| compound | space group | system | method | work function φ [eV] |
|---|---|---|---|---|
| PdAu4Ag3 | - | (100)-cut slab, ~10 Å thick ({110} of the parent tetragonal lattice) | optB88-vdW | 5.14 |
| HfNb6Mo2(100) | C2/m | 9.8 Å slab | HISS | 3.85 |
| MgAuSb(110) | F-43m | 11.4 Å slab | HSE06 | 4.16 |
| WCr2 | - | (10-10)-cut slab, ~8 Å thick, outermost Cr replaced by Mo | r2SCAN | 4.43 |
| full-Heusler FeCo2Ga(110) | - | 4.0 Å slab | PBEsol | 4.80 |
| Au6CuSn12 | R-3 | (10-11) surface, 7.7 Å film | HSE06 | 4.22 |
| Sc2ZrGa2(101) | P4/mbm | 12.3 Å slab | r2SCAN | 3.42 |
| Ir3Si | - | (101)-cut slab, ca. 11 Å thick | r2SCAN | 5.07 |